| Crystal | Symmetry | System | Theory | ΔH_f [eV/atom] | measured |
|---|---|---|---|---|---|
| orthorhombic Bi1 Co1 O4 | Imma | - | r²SCAN+U | -1.0 | - |
| hexagonal Be1 F4 Li1 Na1 | P63 | - | r2SCAN meta-GGA | -3.2 | - |
| orthorhombic Ba1 Fe2 N3 | Cmc21 | - | r2SCAN meta-GGA | -0.4 | - |
| BaAl2Si2 | P-3m1 | - | r2SCAN meta-GGA | -0.3 | - |
| tetragonal Al4 Fe8 Hf1 | I4/mmm | - | r2SCAN meta-GGA | -0.2 | - |
| Co5(PO4)3 | P1 | - | r2SCAN meta-GGA | -1.7 | - |
| hexagonal Ce1 Cu1 Ge1 | P63/mmc | - | r2SCAN meta-GGA | -0.7 | - |
| orthorhombic Al2 Eu1 O6 Y1 | Pmn21 | - | r2SCAN meta-GGA | -3.5 | - |
| α-diarsenic tritelluride | - | - | r2SCAN meta-GGA | 0.0 | formation enthalpy = -38 kJ/mol |
| monoclinic aluminium orthoborate | C2/c | spin-paired calculation | DFT (PBE) | -2.6 | - |
| hexagonal Ru3 Si2 Tm1 | P6/mmm | - | r2SCAN meta-GGA | -0.7 | - |
| tetragonal B1 N2 U2 | I4/mmm | - | r2SCAN meta-GGA | -1.0 | - |
| rhombohedral Mo2CH | R-3m | - | r2SCAN meta-GGA | -0.1 | - |
| LiLuAs | P4/nmm | - | DFT (PBE) | -0.9 | - |
| tetragonal Au1 Mn1 Zn1 | I4mm | - | r2SCAN meta-GGA | -0.2 | - |
| hexagonal Li1 O3 Rb1 Te1 | P63 | - | DFT (PBE) | -1.5 | - |